Relaxed structures from a DFT study of an adlayer of vtms on Al/Cu-terminated θ-CuAl2(101)

They can include metastable forms and reference structures, such as a clean host or a free molecule. Learned potentials proposed many of the starting structures, and made any amorphous part.

A slab (Al48C20Cu24H48Si4), relaxed in rev-vdW-DF2 with the first 30 atoms held:
144
Lattice="12.0884 0 0 -3.0221 11.6434 0 0 0 25" pbc="T T F"
Al 3.979 2.763 6
Al 10.023 2.763 6
Al 0.957 6.644 6
Al 7.001 6.644 6
Al -2.065 10.525 6
Al 3.979 10.525 6
Cu 0 1.254 6.348
Cu 6.044 1.254 6.348
Cu 3.022 5.135 6.348
Cu 9.066 5.135 6.348
Cu 0 9.016 6.348
Cu 6.044 9.016 6.348
Al 0.957 3.626 6.696
Al 7.001 3.626 6.696
Al 3.979 7.507 6.696
Al 10.023 7.507 6.696
Al 0.957 11.388 6.696
Al 7.001 11.388 6.696
Al 2.065 1.235 7.896
Al 8.11 1.235 7.896
Al -0.957 5.116 7.896
Al 5.088 5.116 7.896
Al 2.065 8.997 7.896
Al 8.11 8.997 7.896
Cu 3.022 3.607 8.244
Cu 9.066 3.607 8.244
Cu 0 7.488 8.244
Cu 6.044 7.488 8.244
Cu 3.022 11.369 8.244
Cu 9.066 11.369 8.244
Al 5.095 2.08 8.579
Al 11.109 2.076 8.557
Al 2.017 5.958 8.609
Al 8.08 5.954 8.605
Al 5.044 9.848 8.591
Al -0.978 9.854 8.61
Al 3.996 7.488 9.681
Al 10.027 7.497 9.701
Al 0.994 11.349 9.724
Al 7.001 11.344 9.703
Al 0.934 3.55 9.762
Al 7.004 3.567 9.784
Cu 3.002 2.018 10.077
Cu 9.017 2.028 10.091
Cu -0.063 5.883 10.175
Cu 6.003 5.903 10.155
Cu 2.982 9.793 10.198
Cu 9.001 9.809 10.177
Al 0.974 0.409 10.485
Al 7.003 0.397 10.482
Al 4.063 4.276 10.495
Al 10.017 4.293 10.494
Al 0.705 8.323 10.566
Al 6.802 8.328 10.659
Al 5.028 1.935 11.6
Al 11.068 1.911 11.556
Al 1.956 5.709 11.588
Al 7.993 5.817 11.619
Cu 2.799 8.025 11.828
Cu 3.006 0.419 11.948
Cu 9.05 0.419 11.938
Cu 8.96 8.113 11.915
Al -1.129 9.803 11.976
Al 4.566 6.372 12.141
Al 4.92 9.807 12.066
Al 1.702 2.449 12.241
Cu 0.002 4.172 12.154
Cu 6.177 4.22 12.185
Al -1.45 6.305 12.178
Al 7.654 2.325 12.293
Al 1.695 10.423 12.338
Al 7.868 10.629 12.344
C -2.129 9.31 13.729
H 9.421 8.34 13.872
C 4.036 9.538 13.898
H 3.177 11.541 13.919
H 10.419 3.979 14.05
C -0.774 4.623 14.038
C 6.508 5.271 13.968
H 7.395 5.938 13.992
C 5.233 6.085 14.01
C 2.83 10.485 14.007
C 8.985 10.464 14.016
H -2.571 11.437 14.029
C -1.172 6.081 14.128
H 3.723 8.497 14.105
H 2.626 4.371 14.406
H -1.291 9.202 14.448
H 4.408 5.54 14.493
H -0.352 6.739 14.457
H 5.331 7.06 14.511
H 6.871 8.315 14.588
H 4.821 9.764 14.646
H 10.02 6.291 14.737
H 5.695 1.927 14.794
H 8.643 2.727 14.929
H 9.097 0.005 15.047
H 4.382 3.104 15.005
H 2.036 5.945 14.99
H 0.942 8.151 15.036
H -0.335 1.747 15.104
H 1.438 1.849 15.066
H -0.424 11.038 15.095
C 2.088 4.871 15.227
H 3.628 0.811 15.349
C 5.346 2.765 15.417
Si 0.382 4.113 15.434
Si 6.62 4.145 15.483
C 0.536 2.24 15.561
C 7.306 8.507 15.582
Si 8.068 10.227 15.648
C 8.327 3.404 15.74
Si 1.927 10.353 15.658
C 0.392 11.44 15.712
H 9.084 4.196 15.839
H 8.063 7.727 15.768
C 1.427 8.559 15.937
C 6.718 11.51 15.932
H 2.684 4.755 16.148
H 10.161 0.849 16.191
H 2.299 7.926 16.163
H 6.509 8.38 16.331
H 5.158 2.374 16.43
H 0.584 1.929 16.618
H 8.333 2.815 16.672
H 0.019 11.522 16.746
H 0.718 8.462 16.775
H 6.075 11.199 16.771
H 6.501 0.232 16.921
C 6.248 5.185 17.019
H 5.264 5.673 16.956
H -0.486 5.858 17.021
H -2.023 9.525 16.989
C -0.322 4.77 17.063
H 3.942 10.17 17.129
C 9.251 10.256 17.117
C 3.085 10.857 17.061
H 7.004 5.969 17.17
H 10.812 4.29 17.324
H -2.384 11.247 17.26
H 6.249 4.54 17.912
H 0.387 4.57 17.883
H 8.709 9.993 18.04
H 2.556 10.827 18.027

A slab (Al48C25Cu24H60Si5), relaxed in rev-vdW-DF2 with the first 30 atoms held:
162
Lattice="12.0884 0 0 -3.0221 11.6434 0 0 0 25" pbc="T T F"
Al 3.979 2.763 6
Al 10.023 2.763 6
Al 0.957 6.644 6
Al 7.001 6.644 6
Al -2.065 10.525 6
Al 3.979 10.525 6
Cu 0 1.254 6.348
Cu 6.044 1.254 6.348
Cu 3.022 5.135 6.348
Cu 9.066 5.135 6.348
Cu 0 9.016 6.348
Cu 6.044 9.016 6.348
Al 0.957 3.626 6.696
Al 7.001 3.626 6.696
Al 3.979 7.507 6.696
Al 10.023 7.507 6.696
Al 0.957 11.388 6.696
Al 7.001 11.388 6.696
Al 2.065 1.235 7.896
Al 8.11 1.235 7.896
Al -0.957 5.116 7.896
Al 5.088 5.116 7.896
Al 2.065 8.997 7.896
Al 8.11 8.997 7.896
Cu 3.022 3.607 8.244
Cu 9.066 3.607 8.244
Cu 0 7.488 8.244
Cu 6.044 7.488 8.244
Cu 3.022 11.369 8.244
Cu 9.066 11.369 8.244
Al 5.071 2.08 8.599
Al 11.113 2.083 8.554
Al 8.052 5.937 8.595
Al 2.013 5.97 8.603
Al -0.97 9.848 8.578
Al 5.03 9.854 8.603
Al 0.948 3.575 9.729
Al 4.002 7.49 9.676
Al 10.024 7.456 9.662
Al 7.014 11.318 9.686
Al 0.984 11.351 9.724
Al 6.983 3.581 9.797
Cu 8.995 2.048 10.079
Cu 2.988 2.035 10.157
Cu -0.094 5.913 10.186
Cu 5.959 5.891 10.18
Cu 2.952 9.802 10.197
Cu 9.06 9.787 10.18
Al 9.966 4.351 10.444
Al 1.071 0.363 10.456
Al 6.937 0.451 10.496
Al 0.671 8.318 10.533
Al 4.074 4.236 10.555
Al 6.808 8.285 10.616
Al 11.081 1.881 11.448
Al 1.932 5.642 11.574
Al 7.983 5.788 11.575
Al 5.042 1.969 11.73
Cu 2.769 7.951 11.759
Cu 8.954 8.026 11.835
Cu 9.086 0.438 11.869
Al 4.917 9.801 11.881
Cu 3.138 0.39 12.005
Cu -0.126 4.196 12.008
Al -1.13 9.769 12
Al 1.52 2.399 12.248
Al 4.531 6.356 12.188
Al 7.677 2.364 12.288
Cu 6.179 4.261 12.31
Al 7.793 10.463 12.269
Al -1.433 6.276 12.355
Al 1.639 10.189 12.359
C 3.928 1.492 13.657
H 10.078 3.69 13.723
H 4.324 2.524 13.758
C 10.854 4.464 13.805
C 4.203 9.925 13.767
C 2.426 1.484 13.908
C -2.001 9.611 13.851
H -2.876 11.613 13.86
H 2.055 0.448 14.05
H 7.28 6.096 13.952
C 2.706 9.687 14.022
C 8.888 10.562 13.967
H 4.464 10.969 13.994
C 6.428 5.397 14.084
C 5.143 6.208 14.097
H 2.535 8.588 14.056
H 9.784 8.574 14.085
H 4.522 0.842 14.31
C 10.348 5.802 14.305
H 1.222 6.6 14.336
H -0.397 4.087 14.397
H 1.519 4.653 14.397
H 9.256 5.821 14.443
H 6.779 8.477 14.391
H 4.825 9.3 14.429
H 5.235 7.214 14.532
H 11.509 1.973 14.552
H 3.204 4.202 14.604
H 4.319 5.697 14.614
H 0.483 8.171 14.649
H -1.198 9.843 14.577
H 9.191 0.347 14.676
H 8.19 2.583 14.99
C 2.224 4.195 15.101
C 0.761 7.216 15.122
H 6.665 0.783 15.333
Si 1.771 2.408 15.434
C 7.223 8.602 15.392
C -0.054 1.981 15.517
H 8.027 7.86 15.478
Si 7.874 10.351 15.544
H 4.792 2.891 15.684
H 9.156 3.869 15.743
Si 6.734 4.519 15.741
C 6.453 11.574 15.656
C 8.196 3.338 15.793
Si -0.799 6.442 15.803
Si 2.441 10.222 15.832
H -0.071 0.959 15.909
H 1.523 7.411 15.889
H 0.089 11.04 15.867
H 2.291 4.83 15.995
H 6.459 8.36 16.144
H 5.571 11.077 16.076
C 6.13 0.314 16.171
H -0.632 2.597 16.217
H 9.729 0.775 16.311
H -2.056 8.569 16.309
H 5.292 0.967 16.439
C 5.215 3.626 16.375
H 3.53 8.007 16.443
H 0.139 9.367 16.472
C 0.672 10.32 16.462
H 8.163 2.789 16.749
H 4.431 4.343 16.652
H 0.267 4.331 16.795
C -1.714 7.69 16.855
C 3.419 8.998 16.912
H 6.819 0.306 17.031
H 7.91 6.36 17.046
C 2.412 1.876 17.127
C -0.427 5.117 17.098
H 4.433 9.375 17.119
H -2.186 10.563 17.105
H 3.501 1.809 17.215
C 7.012 5.745 17.155
C 8.808 10.54 17.199
H 5.51 3.093 17.293
H 6.15 6.417 17.281
H 1.976 0.913 17.425
H 10.731 4.642 17.448
H 9.513 7.232 17.359
H 0.697 10.704 17.496
H -1.035 8.032 17.654
H 8.493 11.466 17.703
H 2.069 2.633 17.854
H 2.92 8.857 17.884
H 8.559 9.7 17.866
H 0.019 5.635 17.965
H 7.115 5.157 18.083

A slab (Al48C25Cu24H60Si5), relaxed in rev-vdW-DF2 with the first 30 atoms held:
162
Lattice="12.0884 0 0 -3.0221 11.6434 0 0 0 25" pbc="T T F"
Al 3.979 2.763 6
Al 10.023 2.763 6
Al 0.957 6.644 6
Al 7.001 6.644 6
Al -2.065 10.525 6
Al 3.979 10.525 6
Cu 0 1.254 6.348
Cu 6.044 1.254 6.348
Cu 3.022 5.135 6.348
Cu 9.066 5.135 6.348
Cu 0 9.016 6.348
Cu 6.044 9.016 6.348
Al 0.957 3.626 6.696
Al 7.001 3.626 6.696
Al 3.979 7.507 6.696
Al 10.023 7.507 6.696
Al 0.957 11.388 6.696
Al 7.001 11.388 6.696
Al 2.065 1.235 7.896
Al 8.11 1.235 7.896
Al -0.957 5.116 7.896
Al 5.088 5.116 7.896
Al 2.065 8.997 7.896
Al 8.11 8.997 7.896
Cu 3.022 3.607 8.244
Cu 9.066 3.607 8.244
Cu 0 7.488 8.244
Cu 6.044 7.488 8.244
Cu 3.022 11.369 8.244
Cu 9.066 11.369 8.244
Al 5.018 2.067 8.576
Al 11.059 2.08 8.603
Al 8.046 5.947 8.578
Al 2.078 5.991 8.596
Al -0.994 9.844 8.61
Al 5.054 9.839 8.61
Al 0.959 3.611 9.648
Al 6.991 3.579 9.626
Al 10.019 7.414 9.676
Al 0.979 11.357 9.713
Al 7.011 11.359 9.738
Al 4.05 7.434 9.778
Cu 2.893 2.028 10.146
Cu -0.055 5.93 10.093
Cu 8.986 9.792 10.139
Cu 8.912 2.01 10.181
Cu 2.978 9.746 10.171
Cu 6.036 5.908 10.256
Al 0.84 0.435 10.539
Al 6.9 0.396 10.537
Al 3.945 4.307 10.491
Al 0.923 8.219 10.539
Al 6.988 8.185 10.526
Al 9.739 4.34 10.568
Al 1.992 5.802 11.556
Al 4.85 1.894 11.748
Al 10.9 1.957 11.715
Al -1.08 9.759 11.718
Cu 5.983 4.087 11.848
Cu -0.122 4.253 11.817
Cu 9.213 8.077 11.887
Al 4.91 9.675 11.852
Cu 9.029 0.316 11.998
Cu 2.966 0.396 11.989
Cu 3.111 7.985 12.006
Al 7.863 5.894 12.086
Al 1.39 2.486 12.207
Al 1.542 10.225 12.228
Al -1.46 6.165 12.256
Al 7.601 10.147 12.299
Al 7.487 2.351 12.383
Al 4.723 6.194 12.558
C -2.084 9.254 13.543
C 9.963 1.478 13.64
C 3.544 1.562 13.689
H 4.118 2.514 13.717
C 3.763 9.274 13.703
H -2.85 11.273 13.699
H 10.307 2.519 13.802
H 7.072 7.669 13.801
C 7.15 6.568 13.896
C 2.587 10.231 13.944
C 8.886 10.237 13.887
H 2.945 11.279 13.929
C 8.468 1.423 13.969
C 2.076 1.875 14.006
H 9.788 8.257 13.966
H -1.112 9.488 14.019
H 8.107 0.375 14.073
H 1.979 5.204 14.118
H 3.562 8.275 14.132
H 1.527 0.945 14.238
H 4.688 9.571 14.23
H 10.594 0.833 14.267
H 5.9 4.85 14.27
C 5.8 5.963 14.343
H 4.039 0.887 14.391
H 3.602 4.548 14.467
H -0.437 4.106 14.645
H 7.964 6.395 14.624
H 9.217 4.214 14.782
H 0.203 8.021 14.818
C 2.599 4.71 14.886
H 1.832 7.383 15.044
H 5.577 2.57 15.216
H -0.588 10.932 15.224
Si 1.737 3.129 15.392
H 6.237 8.946 15.401
H 6.069 10.722 15.446
H 5.975 0.859 15.484
H 7.654 4.627 15.499
C 1.091 8.072 15.469
Si 8.015 2.189 15.643
C -0.062 3.645 15.573
C 8.534 3.989 15.617
Si 1.704 9.855 15.579
H 2.688 5.401 15.732
Si 8.429 10.079 15.725
C 6.178 1.883 15.825
H 11.34 2.843 15.87
C 6.575 9.859 15.909
C 0.199 10.9 15.987
H 9.232 7.686 16.051
H 3.5 0.288 16.231
H 11.626 0.891 16.249
Si 5.452 6.178 16.241
H 4.079 8.279 16.154
H -0.105 4.421 16.359
H -1.591 8.884 16.372
H 9.046 4.276 16.548
H 0.796 7.683 16.458
C 9.427 8.672 16.492
H 4.428 3.859 16.577
C 8.924 11.595 16.716
H 3.127 6.957 16.85
C 4.131 7.392 16.788
H -2.076 11.632 16.829
H 5.842 1.957 16.866
H 3.871 10.248 16.883
H -0.233 10.465 16.904
H 7.88 6.186 17.046
H 6.251 9.806 16.959
C 2.284 2.586 17.119
C 5.047 4.567 17.128
C 2.794 10.224 17.093
C 8.794 1.423 17.179
H 9.882 1.543 17.233
H 3.296 2.164 17.171
H 7.155 7.799 17.19
H 8.548 0.363 17.321
C 6.951 6.729 17.251
H 5.973 4.057 17.427
H 1.584 1.846 17.528
H 2.509 11.21 17.491
H 9.22 8.603 17.571
H 8.479 11.549 17.723
H 2.26 3.467 17.781
H 4.402 7.73 17.801
H 2.627 9.483 17.888
H 8.364 1.978 18.031
H 4.509 4.832 18.054
H 6.668 6.509 18.295

A slab (Al48C25Cu24H60Si5), relaxed in rev-vdW-DF2 with the first 30 atoms held:
162
Lattice="12.0884 0 0 -3.0221 11.6434 0 0 0 25" pbc="T T F"
Al 3.979 2.763 6
Al 10.023 2.763 6
Al 0.957 6.644 6
Al 7.001 6.644 6
Al -2.065 10.525 6
Al 3.979 10.525 6
Cu 0 1.254 6.348
Cu 6.044 1.254 6.348
Cu 3.022 5.135 6.348
Cu 9.066 5.135 6.348
Cu 0 9.016 6.348
Cu 6.044 9.016 6.348
Al 0.957 3.626 6.696
Al 7.001 3.626 6.696
Al 3.979 7.507 6.696
Al 10.023 7.507 6.696
Al 0.957 11.388 6.696
Al 7.001 11.388 6.696
Al 2.065 1.235 7.896
Al 8.11 1.235 7.896
Al -0.957 5.116 7.896
Al 5.088 5.116 7.896
Al 2.065 8.997 7.896
Al 8.11 8.997 7.896
Cu 3.022 3.607 8.244
Cu 9.066 3.607 8.244
Cu 0 7.488 8.244
Cu 6.044 7.488 8.244
Cu 3.022 11.369 8.244
Cu 9.066 11.369 8.244
Al 11.065 2.076 8.547
Al 5.115 2.089 8.583
Al 1.997 5.938 8.586
Al 8.105 5.977 8.58
Al 5.035 9.847 8.583
Al -0.976 9.854 8.569
Al 0.932 3.557 9.711
Al 7.042 3.607 9.729
Al 3.942 7.457 9.665
Al 10.055 7.488 9.687
Al 0.987 11.353 9.747
Al 6.97 11.354 9.748
Cu 3.096 2.019 10.145
Cu 6.025 5.914 10.128
Cu 8.953 9.766 10.114
Cu 8.99 2.042 10.178
Cu -0.064 5.859 10.184
Cu 2.929 9.839 10.153
Al 0.902 0.363 10.469
Al 6.908 0.558 10.512
Al 9.956 4.322 10.55
Al 7 8.179 10.505
Al 4.037 4.329 10.561
Al 0.83 8.202 10.558
Al 11.08 1.935 11.476
Al 2.081 5.862 11.539
Al 4.974 9.738 11.561
Al -1.194 9.642 11.677
Al 7.982 5.821 11.811
Cu 2.851 0.286 11.905
Al 4.98 1.975 11.923
Cu 9.025 8.086 11.932
Cu 2.954 8.173 11.908
Cu 9.022 0.374 12.014
Cu 6.09 4.25 11.967
Al 1.655 2.439 12.088
Cu 0.076 4.193 12.118
Al -1.411 6.334 12.219
Al 4.952 6.851 12.194
Al 1.528 10.146 12.318
Al 7.632 10.26 12.297
Al 7.752 2.498 12.402
C -2.132 9.267 13.6
C 6.924 5.414 13.679
C 4.846 1.092 13.775
H 2.943 0.024 13.882
C 5.948 6.555 13.934
C 1.023 11.418 13.902
C 8.801 0.851 14
H 10.595 4.047 14.046
H -1.166 9.676 13.958
C 8.759 10.147 13.989
H 9.07 11.213 14.033
H 5.895 0.927 14.081
H 9.351 2.918 14.145
H 6.573 4.457 14.105
C -0.517 4.559 14.063
C -0.756 6.064 14.085
H 6.469 7.521 14.056
H 9.925 8.284 14.089
H 4.484 3.994 14.209
H 2.958 4.881 14.174
H 7.914 5.537 14.158
H 0.19 6.623 14.183
H 8.016 0.159 14.331
C 8.434 2.31 14.287
H 2.355 2.671 14.282
H 9.752 0.543 14.467
H 4.439 1.85 14.467
H 2.54 7.339 14.55
H 0.998 1.566 14.705
C 3.834 4.654 14.805
H 3.801 8.546 14.779
H 5.737 9.452 14.844
H -1.445 6.41 14.876
C 1.603 2.426 15.05
H 0.591 8.319 15.112
C 3.38 7.627 15.201
Si 4.671 6.269 15.278
H 8.314 7.176 15.338
H 3.635 10.434 15.261
Si 0.434 3.828 15.524
H 3.488 4.09 15.679
Si 8.077 9.659 15.696
Si 1.183 10.713 15.681
C 6.208 9.752 15.793
H 2.168 2.089 15.93
C 0.395 9.025 15.928
H 5.592 3.632 16.03
H 9.522 4.714 16.015
H 1.781 5.933 16.025
H -0.694 9.119 16.042
H 5.862 10.763 16.026
Si 7.934 2.727 16.084
C 8.571 7.897 16.127
C 3.003 10.721 16.108
H 10.82 2.151 16.227
H 2.982 7.864 16.198
H 5.567 1.889 16.308
H 7.845 5.208 16.271
H 9.646 7.794 16.339
H 6.327 0.084 16.416
C 6.111 2.811 16.529
C 8.588 4.445 16.526
C 1.192 5.195 16.575
H 5.829 9.088 16.584
C -0.64 2.886 16.747
H 11.81 0.161 16.829
H 2.293 0.192 16.894
H 0.785 8.577 16.856
H 3.227 10.038 16.942
C 3.385 0.15 16.994
H 9.468 0.879 17.022
H 3.775 1.175 17.036
H 8.029 7.59 17.035
H 0.362 5.732 17.063
C 5.262 6.209 17.075
C 8.789 10.733 17.073
C 8.594 1.456 17.339
H 6.092 5.522 17.268
H -2.268 10.437 17.311
H 0.025 2.329 17.428
H 10.804 3.522 17.362
H 1.823 4.766 17.371
H 5.559 7.208 17.425
H 7.809 0.74 17.619
H 6.046 2.988 17.616
H 8.763 4.516 17.612
H 4.408 5.885 17.695
H 8.19 10.603 17.99
H 0.583 11.323 17.969
H 8.88 1.999 18.255

A slab (Al48C25Cu24H60Si5), relaxed in rev-vdW-DF2 with the first 30 atoms held:
162
Lattice="12.0884 0 0 -3.0221 11.6434 0 0 0 25" pbc="T T F"
Al 3.979 2.763 6
Al 10.023 2.763 6
Al 0.957 6.644 6
Al 7.001 6.644 6
Al -2.065 10.525 6
Al 3.979 10.525 6
Cu 0 1.254 6.348
Cu 6.044 1.254 6.348
Cu 3.022 5.135 6.348
Cu 9.066 5.135 6.348
Cu 0 9.016 6.348
Cu 6.044 9.016 6.348
Al 0.957 3.626 6.696
Al 7.001 3.626 6.696
Al 3.979 7.507 6.696
Al 10.023 7.507 6.696
Al 0.957 11.388 6.696
Al 7.001 11.388 6.696
Al 2.065 1.235 7.896
Al 8.11 1.235 7.896
Al -0.957 5.116 7.896
Al 5.088 5.116 7.896
Al 2.065 8.997 7.896
Al 8.11 8.997 7.896
Cu 3.022 3.607 8.244
Cu 9.066 3.607 8.244
Cu 0 7.488 8.244
Cu 6.044 7.488 8.244
Cu 3.022 11.369 8.244
Cu 9.066 11.369 8.244
Al 5.061 2.092 8.6
Al 11.066 2.072 8.585
Al 8.036 5.935 8.566
Al 2.077 5.974 8.611
Al -0.983 9.851 8.619
Al 5.056 9.862 8.592
Al 0.952 3.578 9.637
Al 10.02 7.415 9.672
Al 4.038 7.477 9.706
Al 7.016 11.345 9.724
Al 0.998 11.36 9.734
Al 6.958 3.617 9.797
Cu -0.059 5.906 10.07
Cu 2.939 2.032 10.15
Cu 8.923 2.023 10.155
Cu 5.949 5.93 10.208
Cu 3.005 9.777 10.2
Cu 9.017 9.771 10.16
Al 9.975 4.274 10.423
Al 0.898 0.422 10.538
Al 3.98 4.318 10.521
Al 0.823 8.25 10.526
Al 6.931 0.426 10.573
Al 6.879 8.253 10.582
Al 8.033 5.76 11.512
Al 1.872 5.699 11.607
Al 10.983 1.948 11.671
Al 4.916 1.978 11.773
Cu 2.951 7.915 11.834
Al -1.102 9.747 11.831
Cu -0.097 4.226 11.853
Cu 9.113 7.979 11.879
Cu 3.039 0.389 11.999
Cu 9.098 0.394 11.985
Al 4.896 9.751 11.995
Cu 5.953 4.35 12.141
Al 1.501 2.549 12.215
Al 7.536 2.484 12.339
Al -1.46 6.116 12.26
Al 1.618 10.205 12.265
Al 7.667 10.228 12.271
Al 4.322 6.09 12.761
C 9.992 1.518 13.614
C -2.093 9.219 13.598
C 3.75 1.618 13.677
H 10.486 2.507 13.731
H 4.185 2.63 13.798
H 9.731 8.156 13.81
H 1.784 0.712 13.939
C 2.235 1.726 13.902
H 7.73 7.392 13.916
C 4.029 9.592 13.87
C 8.516 1.673 13.986
C 8.809 10.122 13.955
C 2.678 10.316 13.989
H 2.848 11.41 14.037
H 9.139 11.158 14.15
H 8.052 0.683 14.176
C 5.535 4.808 14.185
H 3.942 8.538 14.188
H 10.544 0.815 14.251
H 8.294 4.821 14.293
H 0.621 7.906 14.252
H 6.115 7.988 14.345
H -1.226 9.325 14.272
H 4.271 0.959 14.382
H 6.448 5.34 14.458
H 4.782 10.04 14.545
H 5.61 3.781 14.563
H 3.404 4.926 14.633
H -0.222 3.827 14.685
C 4.303 5.574 14.714
C 7.123 7.798 14.744
H 1.169 4.871 14.954
H 2.095 7.281 15.004
H -0.503 10.873 14.974
H 9.777 4.488 15.195
C 1.232 7.944 15.172
C 8.676 4.442 15.251
C 0.618 4.016 15.373
Si 7.955 9.339 15.443
H 5.734 2.127 15.521
H 7.049 7.007 15.499
Si 1.719 9.737 15.504
Si 1.646 2.45 15.573
Si 8.247 2.636 15.605
H 6.145 11.099 15.657
C 0.144 10.695 15.839
H 11.698 1.048 15.899
H 0.626 7.518 15.987
H 8.376 5.131 16.054
C 6.581 2.002 16.205
H 3.864 3.393 16.249
H 3.418 0.026 16.272
H 6.737 0.917 16.334
H 0.192 4.325 16.342
H 9.939 8.049 16.335
H 4.851 8.572 16.275
C 6.831 10.558 16.326
C 0.547 1.204 16.445
H 1.043 0.233 16.563
Si 4.394 6.092 16.561
H -0.438 10.143 16.594
C 3.111 2.74 16.705
C 9.168 8.715 16.753
H 7.474 11.302 16.813
H 10.413 2.524 16.905
H 3.612 1.799 16.969
C 5.052 7.793 17.015
H 3.746 10.145 16.997
C 9.358 2.294 17.088
H 6.553 4.865 17.065
H 2.012 5.284 17.058
C 2.664 10.031 17.123
H 6.235 10.077 17.112
H 6.302 2.408 17.185
H 6.131 7.758 17.203
H -2.42 9.54 17.279
H 0.288 1.578 17.448
H 9.274 1.279 17.494
C 2.727 6.007 17.459
H 2.24 6.989 17.476
H 8.608 8.138 17.508
H 2.774 3.209 17.641
C 5.583 5.004 17.561
H 2.283 10.964 17.568
H 5.184 4.018 17.821
H 9.005 2.993 17.869
H 2.496 9.229 17.857
H 4.571 8.086 17.961
H 5.77 5.546 18.503
H 2.939 5.729 18.505

A slab (Al48C30Cu24H72Si6), relaxed in rev-vdW-DF2 with the first 30 atoms held:
180
Lattice="12.0884 0 0 -3.0221 11.6434 0 0 0 25" pbc="T T F"
Al 3.979 2.763 6
Al 10.023 2.763 6
Al 0.957 6.644 6
Al 7.001 6.644 6
Al -2.065 10.525 6
Al 3.979 10.525 6
Cu 0 1.254 6.348
Cu 6.044 1.254 6.348
Cu 3.022 5.135 6.348
Cu 9.066 5.135 6.348
Cu 0 9.016 6.348
Cu 6.044 9.016 6.348
Al 0.957 3.626 6.696
Al 7.001 3.626 6.696
Al 3.979 7.507 6.696
Al 10.023 7.507 6.696
Al 0.957 11.388 6.696
Al 7.001 11.388 6.696
Al 2.065 1.235 7.896
Al 8.11 1.235 7.896
Al -0.957 5.116 7.896
Al 5.088 5.116 7.896
Al 2.065 8.997 7.896
Al 8.11 8.997 7.896
Cu 3.022 3.607 8.244
Cu 9.066 3.607 8.244
Cu 0 7.488 8.244
Cu 6.044 7.488 8.244
Cu 3.022 11.369 8.244
Cu 9.066 11.369 8.244
Al 5.005 9.831 8.513
Al 5.056 2.086 8.582
Al 11.054 2.065 8.586
Al 2.013 5.977 8.597
Al 8.078 5.964 8.595
Al -0.943 9.831 8.578
Al 0.963 3.578 9.665
Al 7.006 3.584 9.697
Al 10.065 7.43 9.687
Al 6.971 11.292 9.677
Al 0.975 11.352 9.684
Al 3.963 7.468 9.764
Cu 9.089 9.797 10.099
Cu 2.948 2.05 10.184
Cu 8.944 2.004 10.223
Cu -0.065 5.9 10.222
Cu 5.937 5.923 10.17
Cu 2.946 9.837 10.173
Al 1.085 0.41 10.491
Al 6.912 0.463 10.467
Al 9.894 4.313 10.482
Al 1.004 8.203 10.494
Al 7.122 8.199 10.499
Al 3.836 4.349 10.592
Al 5.147 9.694 11.373
Al 11.066 1.84 11.521
Al 4.966 1.982 11.632
Al -0.903 9.695 11.586
Al 7.921 5.859 11.711
Cu -0.081 4.052 11.844
Cu 6.106 4.229 11.944
Cu 9.219 8.154 11.921
Cu 3.195 0.323 11.979
Cu 9.082 0.259 11.96
Al 1.742 5.932 12.019
Cu 3.13 8.246 11.992
Al 8.219 10.795 12.234
Al 10.48 6.144 12.317
Al 4.449 6.255 12.344
Al 7.511 2.261 12.359
Al 1.651 2.486 12.433
Al 1.815 10.213 12.601
H 0.561 7.57 13.503
C -1.893 9.163 13.501
C 4.01 1.439 13.622
C 6.776 5.331 13.621
H -1.078 9.911 13.641
H 4.568 2.399 13.712
H 9.96 2.738 13.719
H 7.3 6.314 13.683
C 0.73 6.496 13.713
C 8.255 0.008 13.81
H 5.981 8.25 13.823
H 4.531 10.808 13.799
H -0.458 4.694 13.931
C 8.87 9.828 13.895
C -0.604 5.79 14.016
C 2.935 8.738 13.992
H 8.08 9.061 13.982
C 2.582 1.654 14.117
C 5.321 5.555 14.075
H -1.564 8.326 14.134
H 2.098 0.667 14.224
H 4.578 0.696 14.197
C 7.544 1.303 14.181
H 3.967 9 14.236
H 9.298 4.252 14.339
H 4.828 4.585 14.252
H 7.352 4.662 14.268
H 2.74 7.726 14.34
H 6.478 1.104 14.361
H 0.202 1.308 14.51
H 6.072 11.37 14.462
C 9.668 3.262 14.645
H 1.706 4.505 14.594
H 1.396 6.481 14.584
C 1.978 9.783 14.592
H 10.609 0.863 14.693
H 0.957 9.35 14.651
C 6.05 8.213 14.924
C 11.575 0.858 15.211
H 10.578 3.404 15.229
H 0.32 3.612 15.245
H 7.106 8.097 15.194
H 9.08 7.765 15.303
H 5.728 9.176 15.317
C 1.321 3.98 15.479
H 8.439 6.129 15.538
Si 8.349 2.295 15.564
Si 5.203 6.683 15.614
Si 8.996 10.722 15.573
H -0.541 10.915 15.647
H 4.897 3.125 15.687
H 2.745 6.161 15.719
Si 2.446 2.571 15.827
Si -1.195 6.094 15.828
C 9.188 6.849 15.891
H 6.606 4.142 15.958
H 5.668 1.203 16.145
H 11.487 1.509 16.085
H 0.411 8.055 16.063
C -1.354 10.457 16.224
H 4.9 10.713 16.159
H 1.262 4.689 16.312
C 3.445 6.762 16.307
H -1.176 9.375 16.25
H 3.981 0.721 16.394
C 4.063 3.351 16.353
H 3.94 4.436 16.389
H 3.039 7.773 16.372
Si 2.409 10.37 16.377
C 7.249 3.467 16.524
C 5.015 0.514 16.684
C 0.014 7.24 16.674
H 9.553 0.391 16.811
H 8.953 7.089 16.939
H 6.89 9.993 16.871
C 4.217 10.221 16.858
C 9.049 1.331 17.031
H 4.543 9.189 17.028
C 7.972 10.058 17.017
H 7.91 4.093 17.141
H 0.875 6.67 17.051
H 6.619 2.905 17.224
H 9.794 4.22 17.168
C 10.74 4.766 17.194
H 7.17 6.178 17.223
H -0.534 4.036 17.275
C 6.09 6.32 17.252
H 3.455 6.35 17.329
H 8.332 9.061 17.305
H -1.288 10.823 17.257
H 0.832 1.328 17.431
C 1.819 1.8 17.45
H 4.345 3.013 17.358
H 9.767 1.985 17.553
H -0.487 7.673 17.553
H 8.232 1.123 17.736
H 5.108 0.728 17.761
H 5.638 5.47 17.781
H 4.302 10.745 17.823
H 2.53 1.106 17.914
H 5.89 7.226 17.857
C 1.603 9.557 17.896
H 8.152 10.729 17.874
H 0.516 9.673 17.952
H 1.747 2.679 18.116
H -1.346 5.355 18.128
H 1.851 8.502 18.052
H 2.039 10.124 18.737
